First-principles data

Calculations on the reaction CHOH* → HCO* + H* on Si/Ti-terminated Ti5Si3(0001) with rev-vdW-DF2 (remark: this method missed its lab check; the program warned about an electronic state) yield an activation energy from the adsorbed reactant of 0.58 eV.

With RPBE//rev-vdW-DF2, we obtain for the reaction (CH3)2NNH2* → N(CH3)2* + NH2* on Rh(111) precovered with 1.9 (EtCp) per nm² (1.57 nm² cell) an activation energy from the adsorbed reactant of 0.30 eV.

Calculations on the reaction Zr(CH3)Cp2* → ZrCp2* + CH3* on Si-terminated ZrSi2(021) (axes c < a < b) with r2SCAN+rVV10//rev-vdW-DF2 (remark: the same calculation in rev-vdW-DF2 missed its lab check) yield an activation energy from the adsorbed reactant of 0.65 eV.

Calculations on the splitting of surface-bound CH3CH(CH3)N into surface-bound CH3C(CH3)N and one hydrogen adatom on the nickel/silicon-terminated (010) face of NiSi (b the shortest axis, c the longest) with r2SCAN+rVV10//rev-vdW-DF2 (remark: the same calculation in rev-vdW-DF2 missed its lab check) yield an activation energy from the adsorbed reactant of 1.08 eV.

With optB88-vdW//rev-vdW-DF2, we obtain for the reaction Mo(N(CH3)2)4(NH3)* → Mo(N(CH3)2)3(NH3)* + N(CH3)2* on Mo/N-terminated β-Mo2N(001) (remark: the same calculation in rev-vdW-DF2 missed its lab check; only an estimate, as no saddle converged) an activation energy from the adsorbed reactant of 0.22 eV.

With optB88-vdW//rev-vdW-DF2, we obtain for the reaction SiCl4* → SiCl3* + Cl* on Si-terminated tetragonal MoSi2(112) precovered with 6.5 Br per nm² (1.24 nm² cell) (remark: the same calculation in rev-vdW-DF2 missed its lab check on clean surfaces' barriers; the surface itself rearranges; the layer has a lower arrangement that the search missed; the layer rearranges into a higher form than its reference, and a lower one may exist) an activation energy from the adsorbed reactant of 1.79 eV.

With rev-vdW-DF2, we obtain for the surface reaction SiBr2N(CH3)2_ads → SiBrN(CH3)2_ads + Br_ads on C54-type TiSi2(131) terminated by both Si and Ti atoms (axis convention a < b < c) (remark: this method missed its lab check; a bond is so stretched that an adsorbate may be little more than its pieces; the path may not begin at the reactant's pose) an activation energy from the adsorbed reactant of 0.01 eV.

Calculations on the reaction Al(CH3)3* → Al(CH3)2* + CH3* on Al-terminated RuAl(100) precovered with 13.0 F per nm² (1.07 nm² cell) with rev-vdW-DF2 (remark: this method missed its lab check on clean surfaces' barriers; the surface itself rearranges; the layer rearranges into a higher form than its reference, and a lower one may exist; an earlier saddle may be higher) yield an activation energy from the adsorbed reactant of 0.22 eV and an E_a,rev (from separately adsorbed products) of 1.11 eV.

Calculations on SiH(CH3)3* → Si(CH3)3* + H* on Mo(110) precovered with 5.3 Br/nm² (1.12 nm² cell) with RPBE//rev-vdW-DF2 (remark: the layer rearranges into a higher form than its reference, and a lower one may exist; the reactant is unbound in this method, so this means little) yield an activation energy from the adsorbed reactant of 0.44 eV.

With rev-vdW-DF2, we obtain for the reaction CH3OH* → CH3* + OH* on Ir(211) precovered with 1.6 (EtCp) per nm² (1.82 nm² cell) (remark: this method missed its lab check on clean surfaces' barriers) an activation energy from the adsorbed reactant of 1.39 eV, an E_a,rev (from separately adsorbed products) of 2.54 eV and an energy of the activated complex relative to the reactant in the gas phase of 0.62 eV.

With rev-vdW-DF2, we obtain for the reaction Al(dmap)(CH3)2* → Al(dmap)(CH3)* + CH3* on Al-terminated θ-CuAl2(001) precovered with 3.3 dmap per nm² (1.83 nm² cell, dmap: 1-dimethylamino-2-propoxide) (remark: this method missed its lab check on clean surfaces' barriers; the surface itself rearranges; the layer rearranges into a higher form than its reference, and a lower one may exist) an activation energy from the adsorbed reactant of 2.28 eV, an E_a,rev (from separately adsorbed products) of 0.95 eV and an energy of the activated complex relative to the reactant in the gas phase of 1.70 eV.

With r2SCAN+rVV10//rev-vdW-DF2, we obtain for the reaction Si2Cl6* → 2 SiCl3* on Si-terminated PtSi(011) (axes b < a < c) precovered with 17.7 Pt per nm² (1.58 nm² cell) (remark: the same calculation in rev-vdW-DF2 missed its lab check on clean surfaces' barriers; a lower path, on which other bonds change too, may exist; only an estimate, as no saddle converged) an activation energy from the adsorbed reactant of 0.67 eV and an energy of the activated complex relative to the reactant in the gas phase of -0.36 eV.

Calculations on Al(iPr-amd)(C2H5)* → Al(C2H5)* + iPr-amd* over Al-terminated Ni2Al3(10-11) (iPr-amd: N,N'-diisopropylacetamidinate) with r2SCAN+rVV10//rev-vdW-DF2 (remark: the same calculation in rev-vdW-DF2 missed its lab check) yield an activation energy from the adsorbed reactant of 1.28 eV.

Calculations on the reaction Co(acac)3* → Co(CH3C(O)CHC(CH2)O)(acac)2* + H* on Co/Si-terminated CoSi(100) precovered with 3.8 I per nm² (1.56 nm² cell, acac: acetylacetonate) with optB88-vdW//rev-vdW-DF2 (remark: the same calculation in rev-vdW-DF2 missed its lab check on clean surfaces' barriers; the search may have missed a lower arrangement of the layer) yield an activation energy from the adsorbed reactant of 1.34 eV and a transition-state destabilisation relative to the clean surface, both energies referenced to the gas (positive = less stable) of 1.19 eV.

With rev-vdW-DF2, we obtain for the reaction N2H4* → NH2NH* + H* on Ru(0001) precovered with 1.3 dmpd per nm² (1.59 nm² cell, dmpd: 2,4-dimethylpentadienyl) (remark: this method missed its lab check on clean surfaces' barriers) an activation energy from the adsorbed reactant of 0.80 eV and an E_a,rev (from separately adsorbed products) of 1.52 eV.

With rev-vdW-DF2, we obtain for the reaction cyclo[C(CH3)N(CH3)SiHN(CH3)]* → SiHN(C(CH3)(NCH3))(CH3)* on Ni(111) (remark: this method missed its lab check; a lower path, on which other bonds change too, may exist) an activation energy from the adsorbed reactant of 0.23 eV.